First-principles data

hybrid DFT (HSE06) gives a regular Ge-Ge bond with added N near the interface of GeO2 on Ge(001) (1.1 Å into the Ge from interface 1) (remark: one site in one model; this method missed its lab check) an isotropic Ge-73 hyperfine coupling of the atom with the most spin (charge state 0) of -224.5 MHz.
hybrid DFT (HSE06) gives a Ge vacancy near the interface of SiO2 on Si0.75Ge0.25(110) strained to Si (4.8 Å into the Si0.75Ge0.25 from interface 1, at a site bonded to 1 Ge + 3 Si) (remark: one site in one model; this method missed its lab check) an isotropic Ge-73 hyperfine coupling of the atom with the most spin (charge state +1) of -74.4 MHz.
hybrid DFT (HSE06) predicts that interstitial H in the HfO2/Ge(001) interface region (0.1 Å into the Ge from interface 2, the lower (001) face of Ge against HfO2, bonded to 1 O at charge +1, bonded to 1 O at charge -1) (remark: one site in one model; the H stays a proton, with its electrons on the stack's own atoms; this method missed its lab check) has an isotropic Ge-73 hyperfine coupling of the atom with the most spin (charge state 0) of -191.6 MHz.
hybrid DFT (HSE06) gives O_i near the HfO2/SiO2/Si0.5Ge0.5(001) interface (Si0.5Ge0.5 strained to Si) (d = 0.1 Å from interface 1 (upper Si0.5Ge0.5(001)/a-SiO2 interface) into amorphous SiO2, q = 0: 2 Si neighbours, q = -2: 2 Si neighbours) (remark: one site in one model; the defect moves or rebonds away from this site; this method missed its lab check) an isotropic Ge-73 hyperfine coupling of the atom with the most spin (charge state -1) of -88.2 MHz.
hybrid DFT (HSE06) predicts that a Ge vacancy near the interface of SiO2 on Si0.5Ge0.5(001) strained to Si (4.9 Å into the Si0.5Ge0.5 from interface 1, at a site bonded to 2 Ge + 2 Si) (remark: one site in one model; this method missed its lab check) has an isotropic Ge-73 hyperfine coupling of the atom with the most spin (charge state -1) of -218.0 MHz.